Simulation summary

| Compound | Space group | Case | Functional | Remark | Result | experiment |
|---|---|---|---|---|---|---|
| Bi12AlO20 | I23 | - | r2SCAN+rVV10 | - | shear modulus 33 GPa; modulus of elasticity in tension 85 GPa | - |
| CaTiGe2O6 | P-1 | no spin | r2SCAN | - | crystallographic density Dx 4.01 g/cm3; E_coh per atom 5.67 eV/atom | - |
| chalcopyrite CuBSe2 | I-42d | - | HSEsol | - | net magnetization 0.00 μB/atom | - |
| Ti2V2O7 | No. 2 | temperature: 300 | Boltzmann equation in r2SCAN+U | without scattering by spins | r2SCAN+U direction-averaged lattice thermal conductivity κL at 300 K 10.23 W/(m·K); r2SCAN+U BTE phonon thermal conductivity κph in the direction of poorest heat conduction at 300 K 8.89 W/(m·K); lattice thermal conductivity anisotropy κ_max/κ_min at 300 K (r2SCAN+U, BTE) 1.28 | - |
| GaNbO4 | No. 12 | - | r2SCAN | - | highest principal lattice thermal conductivity (LTC) at 300 K from an r2SCAN phonon BTE calculation 11.10 W/(m·K) | - |
| TaWN | No. 129 | - | r2SCAN+rVV10 | - | shear modulus 196 GPa; modulus of elasticity in tension 495 GPa | - |
| Co2GeAs(210) surface | No. 14 | spin-unpolarized | r2SCAN | - | workfunction 4.85 eV | - |
| YNb2Al4(301) surface | No. 139 | - | r2SCAN | - | surface energy 1.87 J/m^2 | - |
| MoCr3 | No. 63 | - | r2SCAN, from the Fermi surface | - | mean plasma frequency 3.96 eV | - |
| LiIn5S8 | No. 216 | - | HSE06 | - | theoretical smallest direct band-gap energy Eg,dir 1.68 eV; bandgap calculated with spin–orbit coupling (SOC) 1.64 eV; crystallographic density Dx 4.42 g/cm3; signed distance to the hull of all other phases (positive above) -3 meV per atom | - |
| ordered Ge0.5Si0.5O2 | No. 82 | - | r2SCAN | - | electronic contribution to the dielectric constant 2.37; lowest optical phonon frequency at Γ 153 cm^-1; maximum zone-center phonon frequency with LO-TO splitting 1116 cm^-1 | - |
| SrGeTeO6 | No. 149 | - | Boltzmann equation in r2SCAN | - | wave-like tunneling fraction of the lattice thermal conductivity at 300 K from the Boltzmann transport equation with r2SCAN 2.02 %; lattice thermal conductivity anisotropy ratio κ_max/κ_min at 300 K (BTE, r2SCAN) 2.16; minimum over directions of the lattice thermal conductivity κl at 300 K from r2SCAN Boltzmann transport 5.68 W/(m·K); mean phonon Γ/ω at 300 K (r2SCAN BTE) 1.07 %; mean phonon thermal conductivity at 300 K calculated with the r2SCAN functional 10.1 W/(m·K) | - |
| Sc5GeSe5 | C2/m | - | r2SCAN, for the best-conducting or the mean polarisation | - | ħω_p of the lowest plasmon (most conductive polarisation or polarisation average) 0.90 eV | - |
| Ca2PrSi4 | No. 71 | - | r2SCAN | - | shear modulus 51.3 GPa; modulus of elasticity in tension 124 GPa | - |
| Zn2Ge3O8 | No. 12 | - | r2SCAN | - | E_form -1.75 eV/atom | - |
| ordered Hg0.5Zn0.5Se | No. 115 | - | r2SCAN+rVV10 | - | highest principal lattice thermal conductivity (LTC) at 300 K from an r2SCAN phonon BTE calculation 1.75 W/(m·K) | - |
| BaZnOTe | No. 63 | - | r2SCAN | - | crystallographic density Dx 6.08 g/cm3; signed distance to the hull of all other phases (positive above) 92 meV per atom; E_coh per atom 3.94 eV/atom | - |
| Ba3ZnTa2O9 | P-3m1 | - | r2SCAN | - | crystallographic density Dx 7.92 g/cm3; signed distance to the hull of all other phases (positive above) -45 meV per atom; E_coh per atom 6.38 eV/atom | density = 7.944 g/cm³ (perovskite, theoretical density from lattice constants) |
| Cs2InH5 | No. 123 | - | r2SCAN+rVV10 | - | crystallographic density Dx 3.72 g/cm3; signed distance to the hull of all other phases (positive above) 23 meV per atom; E_coh per atom 2.17 eV/atom | - |
| ZnBeTe2 | P-4m2 | - | HSE06+D3 | - | net magnetization 0.00 μB/atom | - |
| chalcopyrite MgSiAs2 | - | - | PBEsol, with HSE06's band energies | - | relative contribution of acoustic phonons to the resistivity for conduction electrons, to the nearest 5 per cent 15 %; electron momentum relaxation time 110 fs; electron mobility μe along the most favorable axis, from full electron–phonon matrix elements 580 cm²/Vs; abs(S) at ne = 10¹⁸ cm⁻³ (same model) 310 μV K⁻¹; electron density-of-states effective mass (HSE06) 0.34 m_0; basal-plane electron mobility (tetragonal, trigonal or hexagonal crystal) 580 cm²/Vs | - |
| Ag2S3 | No. 15 | - | HSE06 | - | static εr 7.3 | - |
| AgZn2GaSe2S2 | No. 8 | - | r2SCAN+rVV10 | - | shear modulus 23 GPa; modulus of elasticity in tension 63 GPa | - |
| Tl2Ni3F8 | C2/m | - | r2SCAN+U | - | E_form -2.17 eV/atom | - |
| ordered Hg0.5Cd0.5Te | No. 160 | temperature: 300 | Boltzmann equation in PET-MAD, on a structure that the potential relaxed and DFT didn't | - | average lattice thermal conductivity at 300 K from the Boltzmann transport equation with a machine-learned potential 1.47 W/(m·K); lattice thermal conductivity (LTC) along the highest-LTC direction, MLFF-based BTE, 300 K 1.48 W/(m·K); lattice thermal conductivity along the least conductive direction at 300 K (BTE, machine-learned potential) 1.46 W/(m·K); κL,max/κL,min at 300 K (MLIP, BTE) 1.02; mean lattice contribution to the thermal conductivity at 300 K with all elements monoisotopic (Boltzmann equation, machine-learnt potential) 1.48 W/(m·K); average phonon linewidth as a percentage of frequency at 300 K from a BTE calculation with a machine learning potential (MLP) 4.81 % | - |
| TiSnS2 | No. 166 | - | r2SCAN | - | net magnetization 0.00 μB/atom | - |
| MgTeO3 | No. 148 | - | HSE06 | - | theoretical smallest direct band-gap energy Eg,dir 4.82 eV; bandgap calculated with spin–orbit coupling (SOC) 4.70 eV | - |
| Sc5Tc2C7 | Cmmm | - | anisotropic Eliashberg theory in r2SCAN | - | superconducting transition temperature from anisotropic Eliashberg theory with the r2SCAN functional 0.0 K | - |
| La2Pd6Sb | R-3m | - | r2SCAN | - | bulk elastic modulus 111 GPa | - |
| CaGd4O7 | P-1 | - | r2SCAN | - | phonon MFP at 50% of cumulative κL at 300 K from the Boltzmann transport equation with r2SCAN 39.6 nm; four-phonon (4ph) share of scattering among the phonons responsible for heat transport at 300 K from the Peierls–Boltzmann equation in r2SCAN 6.5 % | - |
| Na3ErI6 | No. 5 | - | r2SCAN+rVV10 | - | hydrostatic piezoelectric coefficient dh 0.0 pC/N; minimum principal converse piezoelectric coefficient d with the field along the polar axis -1.95 pC/N; maximum shear piezoelectric coefficient 5.2 pC/N; maximum thickness-shear electromechanical coupling coefficient k² 0.3 % | - |
| K2AuGa | No. 160 | - | r2SCAN, for the best-conducting or the mean polarisation | - | ħω_p of the lowest plasmon (most conductive polarisation or polarisation average) 4.33 eV | - |